Simulation summary

r2SCAN gives W3Nb6Ta (P21/m, #11) a maximum ρλ over the transport axes of 8.37 ×10⁻¹⁶ Ω m².